Calculated properties

optB88-vdW//rev-vdW-DF2 predicts that the reaction Al(Me-amd)* → Al* + Me-amd* on Ru(10-11) (Me-amd: N,N'-dimethylacetamidinate) (remark: this method puts whole depositions too far uphill) has a reaction energy at infinite separation of the adsorbed species of -0.14 eV.
RPBE//rev-vdW-DF2 predicts that the reaction BCl* → B* + Cl* on Mo(321) (remark: not checked against measurements) has a reaction energy at infinite separation of the adsorbed species of -0.81 eV.